{"compound": "GeSi8C9", "space_group": "P3m1", "system": "interstitial H", "method": "the study of a defect (r2SCAN+rVV10, against HSE06's band edges)", "mid-gap defect formation energy in the most favourable chemical-potential limit [eV]": 2.95, "formation energy of interstitial H⁺ with the Fermi level at the valence band maximum [eV]": 1.63}
{"compound": "ordered Mg0.75Zn0.25S", "space_group": "P-43m", "system": "H in an interstitial position", "method": "the study of a defect (r2SCAN, against HSE06's band edges)", "mid-gap defect formation energy in the most favourable chemical-potential limit [eV]": 1.71}
{"compound": "AsTe2", "space_group": "C2", "system": "H in an interstitial position", "method": "the study of a defect (r2SCAN+rVV10, against HSE06's band edges)", "mid-gap defect formation energy in the most favourable chemical-potential limit [eV]": 1.47}
{"compound": "Li2Mg2Hg3Al2S9", "space_group": "Cm", "system": "P dopant on a S site", "method": "the study of a defect (r2SCAN+rVV10, against HSE06's band edges, with one trapped carrier's self-interaction removed)", "mid-gap defect formation energy in the most favourable chemical-potential limit [eV]": 2.25}
{"compound": "Be2PoTe", "space_group": "I-42d", "system": "interstitial H", "method": "the study of a defect (r2SCAN, against HSE06's band edges)", "mid-gap defect formation energy in the most favourable chemical-potential limit [eV]": 1.53}
{"compound": "CdBe4Te5", "space_group": "I-4", "system": "H in an interstitial position", "method": "the study of a defect (r2SCAN+rVV10, against HSE06's band edges)", "mid-gap defect formation energy in the most favourable chemical-potential limit [eV]": 1.72}
{"compound": "CuScS2", "space_group": "P3m1", "system": "interstitial H", "method": "the study of a defect (r2SCAN+rVV10, against HSE06's band edges)", "mid-gap defect formation energy in the most favourable chemical-potential limit [eV]": 1.91, "formation energy of interstitial H⁺ with the Fermi level at the valence band maximum [eV]": 0.98}
{"compound": "ZnIn2SnN4", "space_group": "Pc", "system": "O on N's site", "method": "the study of a defect (r2SCAN+rVV10, against HSE06's band edges)", "mid-gap defect formation energy in the most favourable chemical-potential limit [eV]": -0.58}
{"compound": "orthorhombic beryllium silicon nitride", "system": "Ne in an interstitial position", "method": "the study of a defect (r2SCAN, against HSE06's band edges)", "mid-gap defect formation energy in the most favourable chemical-potential limit [eV]": 6.91, "formation energy of the interstitial with the Fermi level at midgap, referenced to the pure element [eV]": 6.91}
{"compound": "In4TiS4", "space_group": "P21/c", "system": "P dopant on a S site", "method": "the study of a defect (r2SCAN+rVV10, against HSE06's band edges)", "mid-gap defect formation energy in the most favourable chemical-potential limit [eV]": 0.29}
{"compound": "LiNbO3-type magnesium titanium trioxide", "system": "F dopant on an O site", "method": "the study of a defect (r2SCAN, against HSE06's band edges, with one trapped carrier's self-interaction removed)", "mid-gap defect formation energy in the most favourable chemical-potential limit [eV]": -0.91}
{"compound": "K5In4Br9", "space_group": "I4/mmm", "system": "H in an interstitial position", "method": "the study of a defect (r2SCAN+rVV10, against HSE06's band edges, with one trapped carrier's self-interaction removed)", "mid-gap defect formation energy in the most favourable chemical-potential limit [eV]": 1.45}